Formula & Space group & Case & Method & Remark & Result \\
\hline
SnGeS$_{3}$ & P2$_{1}$/c & - & DFT-r2SCAN & doubtful: it includes the strain energy of another functional's geometry & formation energy -0.45 eV/atom \\
IrNiCuAl(110) & F$\bar{4}$3m & 4.1 Å thick & DFT-HSE06 & - & calculated band gap 0.00 eV \\
Hf4BiAsP2 & P-6m2 & - & DFT (LDA) & - & electronic density of states near the Fermi level (within about 0.2 eV) 0.225 states/eV per atom \\
MgI$_{2}$ & P3m1 & sheet, N = 4 layers & rVV10 & - & cleavage energy 0.27 J m⁻² \\
Cs2PbGeSb2 & Cm & - & DFT-PBEsol & - & formation energy -0.27 eV/atom \\
TiNb$_{2}$Mo$_{6}$ & P$\bar{1}$ & - & DFT-r2SCAN & - & cell volume per atom 16.1 A^3/atom \\
Cs3Rb2CuSb2 & R-3m & - & DFT-r2SCAN & - & calculated band gap 1.41 eV \\
LiMgInO$_{3}$ & Imm2 & $\mathrm{S_{O}}$ (site 3 of 3), on 1 of 15 sublattice sites & WC & - & calculated largest gap near E$_{F}$ 2.051 eV; calculated energy of the lowest unoccupied state relative to the highest occupied state 2.051 eV \\